Computed values

Within r2SCAN with HSE06 band edges, C on Cu's site in Cu2O (Pn-3m) (with the pure elements as reservoirs) (remark: not checked against measurements) is found to have a formation energy for EF in the middle of the band gap of 2.92 eV and an equilibrium charge state for a mid-gap Fermi level of -1 e.

Within rev-vdW-DF2 with HSE06 band edges, a Bi-on-Pb substitution (BiPb) in B1 lead selenide (μi = μi(pure element) for every species) (remark: not checked against measurements) is found to have a formation energy for EF in the middle of the band gap of 0.44 eV and an equilibrium charge state for a mid-gap Fermi level of 1 e.

A P-on-Te substitution (PTe) in rhombohedral bismuth telluride (using pure-element chemical potentials, for the 6c site with 3 Bi and 2 Te contacts averaging 3.36 Å) was studied in r2SCAN+rVV10 with HSE06 band edges (remark: not checked against measurements), where its formation energy for EF in the middle of the band gap equals 1.13 eV and its equilibrium charge state for a mid-gap Fermi level equals -1 e.

Bi on Ge's site in cristobalite-like GeSe2 (I-42d) (with the pure elements as reservoirs) was studied in rev-vdW-DF2 with HSE06 band edges (remark: not converged with the cell's size; not checked against measurements), where its formation energy for EF in the middle of the band gap equals 0.83 eV and its equilibrium charge state for a mid-gap Fermi level equals -1 e.

Co on Ta's site in B-Ta2O5 (C2/c) (with the pure elements as reservoirs) was studied in r2SCAN with HSE06 band edges (remark: not checked against measurements), where its formation energy for EF in the middle of the band gap equals 8.16 eV and its equilibrium charge state for a mid-gap Fermi level equals -2 e.

Ba on Li's site in ferroelectric LiNbO3 (R3c) (with the pure elements as reservoirs) was studied in r2SCAN with HSE06 band edges (remark: not converged with the cell's size; not checked against measurements), where its formation energy for EF in the middle of the band gap equals -0.27 eV and its equilibrium charge state for a mid-gap Fermi level equals 1 e.

An O-on-P substitution (OP) in InAlP2 (No. 115) (μi = μi(pure element) for every species) was studied in r2SCAN with HSE06 band edges (remark: not checked against measurements), where its formation energy for EF in the middle of the band gap equals -1.53 eV and its equilibrium charge state for a mid-gap Fermi level equals -1 e.

Within r2SCAN+rVV10 with HSE06 band edges, a Gd-on-Cd substitution (GdCd) in cadmium telluride (μi = μi(pure element) for every species) (remark: the guest's 4f shell is frozen; not checked against measurements) is found to have a formation energy for EF in the middle of the band gap of -1.83 eV and an equilibrium charge state for a mid-gap Fermi level of 1 e.

Within hybrid DFT (HSE06), erbium incorporated on the lead sublattice in antiferroelectric lead zirconate (4h site, 8 O neighbours, average bond length 2.73 Å, reservoirs at the elemental standard states) (remark: the guest's 4f shell is frozen; not checked against measurements) is found to have a formation energy for EF in the middle of the band gap of -5.63 eV, an equilibrium charge state for a mid-gap Fermi level of 1 e, an E_form at the VBM (q = +1) of -7.59 eV and an E_form at the VBM (q = -1) of -0.45 eV.

The B interstitial (B_i) in MgZnSe2 (No. 115) (ordered alloy, chemical potentials referenced to the elemental phases) was studied in hybrid DFT (HSE06) (remark: a lower state may be missing; not checked against measurements), where its formation energy for EF in the middle of the band gap equals 3.75 eV, its equilibrium charge state for a mid-gap Fermi level equals 1 e, its E_form at the VBM (q = +3) equals 0.02 eV, its E_form at the VBM (q = +1) equals 2.28 eV, its E_form at the VBM (q = 0) equals 4.62 eV and its E_form at the VBM (q = -1) equals 7.04 eV.

Within r2SCAN with HSE06 band edges, a Hf-on-Al substitution (HfAl) in InAl3As4 (No. 215) (ordered alloy, chemical potentials referenced to the elemental phases) (remark: not checked against measurements) is found to have a formation energy for EF in the middle of the band gap of 0.73 eV and an equilibrium charge state for a mid-gap Fermi level of 1 e.

The Au interstitial (Au_i) in ScAl7N8 (No. 8) (ordered alloy, chemical potentials referenced to the elemental phases) was studied in r2SCAN with HSE06 band edges (remark: a lower state may be missing; not checked against measurements), where its formation energy for EF in the middle of the band gap equals 5.79 eV and its equilibrium charge state for a mid-gap Fermi level equals 1 e.

Within r2SCAN with HSE06 band edges, a C-on-Al substitution (CAl) in luzonite Ga3AlAs4 (ordered alloy, chemical potentials referenced to the elemental phases) (remark: not checked against measurements) is found to have a formation energy for EF in the middle of the band gap of 5.20 eV and an equilibrium charge state for a mid-gap Fermi level of 1 e.

A F-on-Te substitution (FTe) in 2H-molybdenum ditelluride (μi = μi(pure element) for every species) was studied in r2SCAN+rVV10 with HSE06 band edges (remark: not checked against measurements), where its formation energy for EF in the middle of the band gap equals -1.29 eV and its equilibrium charge state for a mid-gap Fermi level equals 1 e.

Silver incorporated on the beryllium sublattice in alpha-beryllium oxide (each chemical potential set to the energy per atom of the pure element) was studied in rev-vdW-DF2 with HSE06 band edges (remark: not converged with the cell's size; not checked against measurements), where its formation energy for EF in the middle of the band gap equals 8.01 eV and its equilibrium charge state for a mid-gap Fermi level equals -1 e.

Within r2SCAN with HSE06 band edges, a Rh-on-C substitution (RhC) in silicon carbodiimide nitride (No. 41) (μi = μi(pure element) for every species) (remark: not converged with the cell's size; not checked against measurements) is found to have a formation energy for EF in the middle of the band gap of 5.44 eV and an equilibrium charge state for a mid-gap Fermi level of -1 e.

A Fe-on-Al substitution (FeAl) in Ga7AlAs8 (No. 216) (ordered alloy, chemical potentials referenced to the elemental phases) was studied in rev-vdW-DF2 with HSE06 band edges (remark: not checked against measurements), where its formation energy for EF in the middle of the band gap equals 2.13 eV and its equilibrium charge state for a mid-gap Fermi level equals -1 e.

A Br-on-O substitution (BrO) in α-quartz germanium dioxide (No. 152) (μi = μi(pure element) for every species) was studied in r2SCAN with HSE06 band edges (remark: not converged with the cell's size; not checked against measurements), where its formation energy for EF in the middle of the band gap equals 2.57 eV and its equilibrium charge state for a mid-gap Fermi level equals 1 e.

An As-on-Mg substitution (AsMg) in MgZn3Se4 (No. 215) (ordered alloy, chemical potentials referenced to the elemental phases) was studied in hybrid DFT (HSE06) (remark: not checked against measurements), where its formation energy for EF in the middle of the band gap equals 4.00 eV, its equilibrium charge state for a mid-gap Fermi level equals 1 e, its E_form at the VBM (q = +2) equals 2.31 eV, its E_form at the VBM (q = +1) equals 2.68 eV, its E_form at the VBM (q = 0) equals 4.59 eV and its E_form at the VBM (q = -1) equals 6.89 eV.

The Cu interstitial (Cu_i) in Mg3CdTe4 (No. 215) (ordered alloy, chemical potentials referenced to the elemental phases) was studied in r2SCAN+rVV10 with HSE06 band edges (remark: a lower state may be missing; not checked against measurements), where its formation energy for EF in the middle of the band gap equals 1.04 eV and its equilibrium charge state for a mid-gap Fermi level equals 1 e.

The Cr interstitial (Cr_i) in tetragonal zirconia (μi = μi(pure element) for every species) was studied in hybrid DFT (HSE06) (remark: a lower state may be missing; a hybrid suits this metal reservoir poorly; not checked against measurements), where its formation energy for EF in the middle of the band gap equals -0.02 eV.

An Au-on-Ga substitution (AuGa) in gallium phosphide (μi = μi(pure element) for every species) was studied in r2SCAN with HSE06 band edges (remark: not checked against measurements), where its formation energy for EF in the middle of the band gap equals 2.10 eV and its equilibrium charge state for a mid-gap Fermi level equals -1 e.

A Cu-on-Nb substitution (CuNb) in B-niobium pentoxide (μi = μi(pure element) for every species) was studied in rev-vdW-DF2 with HSE06 band edges (remark: not checked against measurements), where its formation energy for EF in the middle of the band gap equals 9.87 eV and its equilibrium charge state for a mid-gap Fermi level equals -2 e.

A B-on-Mg substitution (BMg) in MgZnO2 (No. 26) (ordered alloy, chemical potentials referenced to the elemental phases) was studied in hybrid DFT (HSE06) (remark: not checked against measurements), where its formation energy for EF in the middle of the band gap equals 0.43 eV, its equilibrium charge state for a mid-gap Fermi level equals 1 e and its E_form at the VBM (q = +1) equals -1.50 eV.